{"compound": "CuLaGe3", "space_group": "I4mm, no. 107", "method": "r2SCAN", "formation energy [eV/atom]": -0.4}
{"compound": "AlRh2Si2", "space_group": "P-3m1, no. 164", "method": "r2SCAN", "formation energy [eV/atom]": -0.7}